First-principles data

compound & space group & method & (ρλ)_c [10⁻¹⁶ Ω m²] \\
\hline
BaSr$_{3}$Zn$_{2}$ & P4mm & r2SCAN & 32.58 \\